aqueous-phase [VO(C₆H₅O₇)(H₂O)₂]−, distorted octahedral, doublet, ligand bound by 1 alcohol O and 2 carboxyl O, protonated at carboxyl O; ligand, in any protonation state: citrate by ωB97M-V/SMD//B3LYP-D4 with no outer waters => highest occupied orbital eigenvalue εH -9.210 eV, LUMO level (possibly a diffuse orbital) 0.549 eV, implicit solvation energy -356.6 kJ mol⁻¹, total dipole moment (COM origin) 16.89 D